With LAK on r²SCAN geometries, we obtain for an O atom (bonded to 3 In and 1 Zn; 3.12 Å from the defect) at interstitial H (charge +1; as a hydroxyl; nearest metals Ga at 2.4 Å, Ga at 2.5 Å, In at 2.5 Å, In at 2.6 Å and Zn at 3.3 Å) in amorphous-phase InGaZnO4 (remark: such values missed their lab check; a learned potential made the glass) an electric quadrupole coupling constant C_Q of the O-17 nucleus of 2.51 MHz.